crystal; space group; case; theory; volume per atom [A^3/atom]
USn; P4/mmm; -; optB86b-vdW; 23.6
Ti2PtNiCu2Al2; P-4m2; -; SevenNet-l3i5 (machine-learned potential); 13.7
C3H3BrN2S3; P2_1/m; biaxially strained by -1.5% in the (001) plane; PET-OMat-S+D3(BJ) (machine-learned potential); 15.9
BaCa3S4; Cmmm; P2/m configuration; r2SCAN meta-GGA; 25.7